DFT results

r²SCAN+rVV10 predicts that ZrNCl monolayer contacted by Re(10-10) has a work of adhesion W_adh for rigid separation of 0.543 J m⁻², an interlayer spacing at the contact of 2.74 Å, a work function Φ of the contact of 4.795 eV and an E_vac(with sheet) − E_vac(without sheet) of -0.110 eV.
r2SCAN meta-GGA gives Zr5Ge3 on InP(001) an interface energy E_int of -0.34 J m⁻².
r²SCAN with hybrid band edges gives 4H-SiC with an a-Ti0.6Ca0.4O1.6 overlayer (remark: a learned potential made the glass; this method failed a lab check: barrier for electrons) an electron tunneling barrier of -0.069 eV.
r²SCAN+rVV10 predicts that Fe(110) on ZrN(110) (rock salt structure) has an ideal work of separation (W_sep) of 3.84 J m⁻², an interfacial work of adhesion (bounded above by 2γ of the metal) of 3.84 J m⁻², a contact angle θ of 69 ° and a metal–substrate distance of 2.13 Å.
HSE06 + SOC gives Al0.1875Ga0.8125N/Al0.3125Ga0.6875N on Al0.1875Ga0.8125N(0001) (remark: this method failed a lab check: barrier for holes) an Ev(Al0.1875Ga0.8125N) - Ev(Al0.3125Ga0.6875N) of 0.120 eV.
r²SCAN+rVV10 predicts that P21/m HfS3(001) on P212121 GeF2(101) has a separation work of 0.19 J m⁻², a minimum interfacial distance of 3.29 Å and a potential step due to the interface dipole of -0.19 eV.
r²SCAN with HSE06 band edges predicts that a-Al2O3 with a Sr3Co metal gate (remark: a learned potential made the glass; doubtful) has a p-SBH of 5.146 eV.
r²SCAN with HSE06 band edges predicts that ScRh3 on ZnO(10-10) (remark: this method failed its lab check) has an n-SBH of -0.35 eV and a p-SBH of 2.84 eV.
r²SCAN+rVV10 predicts that the CsCl-type NdCd(110)/perovskite GdScO3(100) interface has a minimum interfacial distance of 2.27 Å and a potential step due to the interface dipole of 0.64 eV.
r²SCAN+rVV10 gives the cubic LiCl(100)/cubic KMgF3(100) interface a separation work of 0.32 J m⁻², a minimum interfacial distance of 1.94 Å and a potential step due to the interface dipole of 0.51 eV.
r2SCAN meta-GGA predicts that a-ZrO2 with a crystalline Nb3Al metal gate, with 2 O/nm² at the interface (remark: a learned potential made the glass) has a metal work function after separation from the dielectric of 4.439 eV and a work of adhesion Wad for rigid separation of 3.241 J m⁻².
HSE06 + SOC predicts that the interface of GaAs0.4375P0.5625 with AlAs0.75P0.25 (substrate: GaAs0.4375P0.5625(001)) has an Ec(AlAs0.75P0.25) - Ec(GaAs0.4375P0.5625) of -0.537 eV, an Ev(GaAs0.4375P0.5625) - Ev(AlAs0.75P0.25) of 0.374 eV, a calculated Eg(GaAs0.4375P0.5625) of 2.023 eV and a calculated Eg(AlAs0.75P0.25) of 1.860 eV.